fcc platinum(100) on top of orthorhombic Sr2Sn(001) | r2SCAN+rVV10 (remark: this method failed a lab check: work of separation) | ideal work of separation (W_sep): 3.13 J m-2